Simulation summary

MnN [I4/m], (110)-oriented surface, 15.8 Å thick
functional: HSE06
E_vac − EF: 5.57 eV

Sc5RhAu4 [P4/mmm], (110) surface, 7.0 Å film
functional: r²SCAN+SOC
E_vac − EF: 3.59 eV